DFT results

According to r2SCAN meta-GGA, Nb<sub>5</sub>Ir<sub>4</sub>Zn (P4/mmm) has a single-crystal elastic constant C11 of 394 GPa, a single-crystal elastic constant C12 of 148 GPa, a single-crystal elastic constant C13 of 167 GPa, a single-crystal elastic constant C33 of 366 GPa, a single-crystal elastic constant C44 of 132 GPa and a single-crystal elastic constant C66 of 46.1 GPa.

At the r2SCAN meta-GGA level, Li2AuSn (F-43m) shows a single-crystal elastic constant C11 of 79.4 GPa, a single-crystal elastic constant C12 of 57.8 GPa and a single-crystal elastic constant C44 of 51.6 GPa.

At the r2SCAN meta-GGA level, MnNi<sub>4</sub>Zn (C2/m) shows a single-crystal elastic constant C44 of 115 GPa, a single-crystal elastic constant C55 of 69.8 GPa, a single-crystal elastic constant C66 of 114 GPa, a single-crystal elastic constant C15 of 28.2 GPa, a single-crystal elastic constant C25 of 5.7 GPa and a single-crystal elastic constant C35 of -34.7 GPa.

According to r²SCAN+rVV10, Y<sub>4</sub>ZrSb<sub>5</sub> (I4/m) has a single-crystal elastic constant C11 of 160 GPa, a single-crystal elastic constant C12 of 37.9 GPa, a single-crystal elastic constant C13 of 19.5 GPa, a single-crystal elastic constant C33 of 177 GPa, a single-crystal elastic constant C44 of 28.6 GPa and a single-crystal elastic constant C66 of 47.0 GPa.

At the r2SCAN meta-GGA level, Ti<sub>3</sub>CrB<sub>4</sub> (Pmmm) shows a single-crystal elastic constant C44 of 188 GPa, a single-crystal elastic constant C55 of 198 GPa and a single-crystal elastic constant C66 of 232 GPa.

According to r²SCAN+rVV10, CsAlBr4 (Pnma) (remark: elastically unstable) has a single-crystal elastic constant C11 of 17.6 GPa, a single-crystal elastic constant C12 of 10.0 GPa, a single-crystal elastic constant C13 of 9.3 GPa, a single-crystal elastic constant C22 of 22.5 GPa, a single-crystal elastic constant C23 of 7.1 GPa and a single-crystal elastic constant C33 of 18.8 GPa.

According to r2SCAN meta-GGA, TaRh<sub>4</sub>Zn<sub>3</sub> (P4/mmm) has a single-crystal elastic constant C11 of 350 GPa, a single-crystal elastic constant C12 of 118 GPa, a single-crystal elastic constant C13 of 175 GPa, a single-crystal elastic constant C33 of 296 GPa, a single-crystal elastic constant C44 of 110 GPa and a single-crystal elastic constant C66 of 73.5 GPa.

According to r2SCAN meta-GGA, CsO<sub>2</sub> (C2/m) has a single-crystal elastic constant C44 of 11.1 GPa, a single-crystal elastic constant C55 of 16.6 GPa, a single-crystal elastic constant C66 of 6.8 GPa, a single-crystal elastic constant C15 of 9.7 GPa, a single-crystal elastic constant C25 of -7.6 GPa and a single-crystal elastic constant C35 of -3.3 GPa.

At the r²SCAN+U level, BiCoVO<sub>5</sub> (P-1) shows a single-crystal elastic constant C44 of 35.9 GPa, a single-crystal elastic constant C55 of 45.4 GPa, a single-crystal elastic constant C66 of 30.8 GPa, a single-crystal elastic constant C14 of 2.0 GPa, a single-crystal elastic constant C15 of -4.4 GPa and a single-crystal elastic constant C16 of 7.6 GPa.

At the r2SCAN meta-GGA level, ScAgAlSn (Pmmm) shows a single-crystal elastic constant C44 of 56.4 GPa, a single-crystal elastic constant C55 of 47.1 GPa and a single-crystal elastic constant C66 of 52.1 GPa.

According to r2SCAN meta-GGA, Nb<sub>2</sub>Ni<sub>9</sub>Al (P4/mmm) has a single-crystal elastic constant C11 of 304 GPa, a single-crystal elastic constant C12 of 178 GPa, a single-crystal elastic constant C13 of 177 GPa, a single-crystal elastic constant C33 of 297 GPa, a single-crystal elastic constant C44 of 116 GPa and a single-crystal elastic constant C66 of 120 GPa.

At the r²SCAN+rVV10 level, C₂H₁₀CeCl₃O₃ (P1̄, #2) shows a single-crystal elastic constant C11 of 37.4 GPa, a single-crystal elastic constant C12 of 20.1 GPa, a single-crystal elastic constant C13 of 8.4 GPa, a single-crystal elastic constant C22 of 46.9 GPa, a single-crystal elastic constant C23 of 11.8 GPa and a single-crystal elastic constant C33 of 22.4 GPa.